DFT results

As measured, CrSi2 (P6222) has a formation enthalpy of -80 kJ/mol (298 K). When tetragonal CrSi<sub>2</sub> (chromium disilicide) [P4/mmm, #123] is calculated with rVV10 (remark: not the ground state), the ΔH<sub>f</sub> is -0.03 eV atom⁻¹.
We ran GGA-PBEsol on hexagonal RbScO<sub>2</sub> [P6<sub>3</sub>/mmc, #194] (+2% [1-100] uniaxial strain, lateral dimensions fixed) and found that its E<sub>strain</sub> is 3.790 meV per atom and its applied uniaxial stress (σ > 0 for tension) is 4.154 GPa.
We ran EAM (force field) on tetragonal Pd<sub>4</sub>PtAg<sub>4</sub> [I4/mmm, #139] (-1% axial strain in the [001] direction) and found that its E<sub>strain</sub> is 0.349 meV per atom and its applied uniaxial stress (σ > 0 for tension) is -0.715 GPa.
We ran EAM (force field) on hexagonal TaNi<sub>5</sub> [P-62m, #189] and found that its average volume per atom is 11.6 Å³/atom.
We ran r2SCAN meta-GGA on monoclinic Ti<sub>3</sub>S<sub>5</sub>Se [Cm, #8] (remark: doubtful: it includes the strain energy of another functional's geometry) and found that its ΔH<sub>f</sub> is -1.47 eV atom⁻¹.
We ran r2SCAN meta-GGA on CaGe4O9 [C2] (-1% biaxial strain in the (010) plane) and found that its average volume per atom is 12.0 Å³/atom.
We ran rigid-ion Morse (force field) on orthorhombic Mg<sub>3</sub>ZnO<sub>4</sub> [Imm2, #44] (P = 4 GPa) and found that its average volume per atom is 10.9 Å³/atom.
When rhombohedral SrTiF<sub>6</sub> (strontium fluorotitanate) [R-3m, #166] ((0001) biaxial strain, ε = -2.25%) is calculated with HISS, the computed energy band gap is 7.52 eV.
When tetragonal La<sub>4</sub>AuAl [P4/mmm, #123] is calculated with PET-OMat-S (machine-learned potential) (remark: doubtful: it relaxed to a cell whose proportions differ from the given one's by over 8%), the average volume per atom is 30.6 Å³/atom.
When CaMgSi2Al [I-4m2] is calculated with MACE-MPA-0 (machine-learned potential), the Hill-averaged shear modulus G<sub>H</sub> is 23.28 GPa, the Hill Young's modulus E<sub>H</sub> is 61.65 GPa, the elastic constant C<sub>11</sub> is 94.50 GPa, the elastic constant C<sub>12</sub> is 33.37 GPa, the elastic constant C<sub>13</sub> is 40.04 GPa and the elastic constant C<sub>33</sub> is 112.6 GPa.
We ran PET-MAD-S 1.6 (machine-learned potential) on tetragonal TiCu<sub>3</sub>S<sub>4</sub> [I-42m, #121] and found that its Hill-averaged shear modulus G<sub>H</sub> is 18.33 GPa, its Hill Young's modulus E<sub>H</sub> is 51.35 GPa, its elastic constant C<sub>11</sub> is 102.6 GPa, its elastic constant C<sub>12</sub> is 78.85 GPa, its elastic constant C<sub>13</sub> is 77.44 GPa and its elastic constant C<sub>33</sub> is 101.7 GPa.
In the lab, BP (zinc blende, F-43m) shows a band gap of 2.0 eV. We ran HSE06 hybrid DFT on wurtzite BP [P63mc] and found that its computed energy band gap is 1.70 eV.
When Ag2InBSe4 [I-4] is calculated with GGA-PBEsol, the B<sub>0</sub> is 66 GPa.
When Zn5S2Se2Te [R3m] is calculated with r²SCAN+rVV10, the ΔH<sub>f</sub> is -0.80 eV atom⁻¹.
When Ga2TeSe [R3m] (+3% biaxial strain in the (0001) plane, other dimensions held) is calculated with SevenNet-l3i5+D3(BJ) (machine-learned potential), the E<sub>strain</sub> is 13.69 meV per atom and the mean in-plane stress (negative in compression) is 2.536 GPa.
We ran r²SCAN+D3(BJ) on cubic FrCsKLaI<sub>6</sub> [F-43m, #216] and found that its one-third of the trace of the high-frequency dielectric tensor is 3.058, its zero-frequency electronic refractive index (directional average) is 1.749 and its birefringence (n<sub>e</sub> − n<sub>o</sub>) is 0.000.